DFT results

SnHgTeSe, sheet, +0.75% uniaxial strain in its plane, at right angles to a shortest lattice vector / LDA (remark: doubtful: the k-mesh, or the interpolation on it, may be too coarse) / density of states within about 0.2 eV of the Fermi energy: 0.376 states/eV per atom
MgPbO2 (space group Amm2), -1.5% biaxial strain in the (010) plane / PBE / calculated band-gap energy: 0.6 eV
InGaTe2, sheet / PBE+SOC (remark: doubtful) / electron affinity: 3.6 eV
GeSi4C5 (space group Cm), at 12 GPa / GFN1-xTB (tight binding) / hole conductivity effective mass (directional harmonic mean): 0.708 m_e
CuBiF4 (space group Cmmm) / PBEsol (remark: doubtful) / density of states within about 0.2 eV of the Fermi energy: 0.359 states/eV per atom
IrNi3Si8 (space group Cmmm) / GFN1-xTB (tight binding) (remark: without LO-TO splitting) / top zone-centre optical mode: 295 cm^-1
Al5InSb6 (space group P31m), +1% biaxial strain in the (0001) plane / PET-OMat-S (machine-learned potential) / energy relative to the unstrained structure: 1.924 meV per atom / ⟨σ∥⟩ (tension positive): 0.983 GPa
Sc3InAl2N6 (space group Cm) / PBE (remark: doubtful: it includes the strain energy of another functional's geometry) / ΔEf: -1.2 eV/atom
HfTa2NbSi4 (space group Pmm2) / PBE / density of states within about 0.2 eV of the Fermi energy: 0.430 states/eV per atom
Ga2AsSb (space group P3m1), +3% biaxial strain in the (0001) plane, other dimensions held / PBE / energy relative to the unstrained structure: 17.82 meV per atom / ⟨σ∥⟩ (tension positive): 3.308 GPa
ε-dititanium nitride (space group P42/mnm) / PBEsol / density of states within about 0.2 eV of the Fermi energy: 0.475 states/eV per atom / Voigt–Reuss–Hill shear modulus: 127.0 GPa / Young's modulus (Voigt–Reuss–Hill average): 319.4 GPa / C11: 323.1 GPa / C12: 207.1 GPa / C13: 114.7 GPa
PbBe2Ge2 (space group P4/nmm), +3% uniaxial strain along [100] / LDA / c: 9.914 angstrom / density ρ: 7.537 g cm⁻³ / average nearest-neighbor distance: 2.496 angstrom / shortest center-to-vertex distance in the Pb coordination polyhedron: 3.066 angstrom / maximum distance from Pb to its first-shell neighbors: 3.324 angstrom / mean strain normal to the load axis: -1.160 %